Simulation summary

Task: estimate the rev-vdW-DF2 result for the reaction cyclo[CH(SiCl)CHCHCHCH]* → cyclo[CH(Si)CHCHCHCH]* + Cl* on Ni/Si-terminated NiSi(111).
Answer: breaking Cl-Si bond distance at the TS 2.32 Å, magnitude of the imaginary vibrational wavenumber at the saddle point, slab kept rigid 26 cm^-1, q$_{Bader}$(ads) at the TS -1.04 e and ΔZPE‡ (forward) 0.01 eV

Task: estimate the rev-vdW-DF2 result for the dissociation of adsorbed SiBrCl into adsorbed SiBr and Cl on Si/Ti-terminated C54 TiSi$_{2}$(131) (a < b < c setting).
Answer: breaking Cl-Si bond distance at the TS 2.52 Å, magnitude of the imaginary vibrational wavenumber at the saddle point, slab kept rigid 37 cm^-1, q$_{Bader}$(ads) at the TS -0.84 e and ΔZPE‡ (forward) 0.00 eV

Task: estimate the rev-vdW-DF2 result for the decomposition of adsorbed SiClI$_{2}$ to adsorbed SiI$_{2}$ and adsorbed Cl on the silicon-terminated (10$\bar{1}$1) face of hexagonal MoSi$_{2}$ (remark: the surface itself rearranges).
Answer: breaking Cl-Si bond distance at the TS 2.77 Å, magnitude of the imaginary vibrational wavenumber at the saddle point, slab kept rigid 103 cm^-1, q$_{Bader}$(ads) at the TS -0.62 e and ΔZPE‡ (forward) -0.02 eV

Q: What does rev-vdW-DF2 give for the reaction SiCl2* → SiCl* + Cl* on Ru(0001) precovered with 15.7 Si per nm² (1.02 nm² cell) (remark: the layer is metastable)?
A: The breaking Cl-Si bond distance at the TS is 2.34 Å, the magnitude of the imaginary vibrational wavenumber at the saddle point, slab kept rigid is 99 cm^-1, the q$_{Bader}$(ads) at the TS is -0.22 e and the ΔZPE‡ (forward) is -0.01 eV.

Q: What does rev-vdW-DF2 give for SiClI* → SiI* + Cl* on the Si-terminated CoSi$_{2}$(111) surface?
A: The breaking Cl-Si bond distance at the TS is 2.68 Å, the magnitude of the imaginary vibrational wavenumber at the saddle point, slab kept rigid is 111 cm^-1, the q$_{Bader}$(ads) at the TS is -0.39 e and the ΔZPE‡ (forward) is -0.02 eV.